Calculated properties

compound; space group; theory; mean atomic volume [A^3/atom]
Mg2Si3O8; C2/m; rigid-ion Morse (force field); 9.6